First-principles data

| formula | symmetry | case | theory | remark | mean velocity of electrons over their first 50 nm at 20 kV/cm [10⁷ cm/s] | electron mobility along the field by Monte Carlo [cm²/(V s)] |
|---|---|---|---|---|---|---|
| CuPt-ordered In₀.₅Ga₀.₅P | R3m | bands: hse06, direction: fastest, kelvin: 300, field: 20, length: 50, height: 0.35 | ensemble Monte Carlo (on r²SCAN's valleys corrected by HSE06, with an input set by hand) | with an input chosen by hand | 1.93 | 3600 |